1. rhombohedral Cu4Y3Ca (space group R-3m, no. 166): r2SCAN electrons per atom (filled shells, Y 4d) 2.3, band centre from the Fermi level (filled shells, Y 4d) -1.88 eV, electrons per atom (filled shells, Cu 3d) 9.7, band centre from the Fermi level (filled shells, Cu 3d) -3.07 eV
2. rhombohedral CdCa3Br8 (space group R-3m, no. 166): r2SCAN+rVV10 shifted to the HSE06 gap refractive index at long wavelengths 1.83, electronic permittivity 3.36, refractive index at 589 nm 1.87, birefringence at long wavelengths 0.035, birefringence at 589 nm 0.038, Abbe number 30
3. Pd2AgAs (space group Cmcm): r2SCAN (remark: metallic, and in good metals electrons carry most of the heat) bulk over shear modulus 4.55, longitudinal sound speed 3.99 km/s, transverse sound speed 1.65 km/s, mean sound speed 1.86 km/s, Debye temperature 219 K, minimum lattice thermal conductivity 0.63 W/(m K)
4. SrPuO4 (space group C2/m): r2SCAN+U volume 14 Å³/atom
5. orthorhombic Ga2Sc5Te2 (space group Cmce, no. 64): r2SCAN site moments (Ga) -0.04 μB
6. monoclinic Ti9ZnS16 (space group Pc, no. 7): r2SCAN net moment 0.0 μB/atom
7. rhombohedral PaFrAs2 (space group R-3m, no. 166): r2SCAN+rVV10 shifted to the HSE06 gap calculated onset above band gap 0.08 eV, onset of direct absorption at 10 per μm 2.05 eV, direct absorption at 589 nm 26 per μm, efficiency of an ideal solar cell 0.5 μm thick by direct absorption 23.8 %
8. monoclinic C14H10Br2N2 (space group P2_1/c, no. 14): r2SCAN+rVV10 quadrupole coupling size (Br) 546 MHz, highest NQR line (Br) 273 MHz
9. tetragonal Y5CTe4 (space group I4, no. 79): r2SCAN+rVV10 electrons per atom (filled shells, Y 4d) 2.1, electrons per atom (filled shells, C 2p) 3.3, band centre from the Fermi level (filled shells, C 2p) -2.53 eV, electrons per atom (filled shells, Te 5s) 1.6, band centre from the Fermi level (filled shells, Te 5s) -12.62 eV, electrons per atom (filled shells, Te 5p) 4.5
10. orthorhombic Ag3TeF7 (space group Cmc2_1, no. 36): r2SCAN calculated least direct gap with spin-orbit coupling 2.43 eV
11. La2Rh6GeB (space group Pmmn): r2SCAN electrons per atom (filled shells, La 5d) 2.0, band centre from the Fermi level (filled shells, La 5d) -2.50 eV, electrons per atom (filled shells, La 4f) 0.2, band centre from the Fermi level (filled shells, La 4f) -1.76 eV, electrons per atom (filled shells, Rh 4d) 8.3, band centre from the Fermi level (filled shells, Rh 4d) -2.21 eV
12. rhombohedral PtBa2 (space group R-3m, no. 166): r2SCAN+rVV10 resistivity times mean free path along worst axis 41.1 ×10⁻¹⁶ Ω m²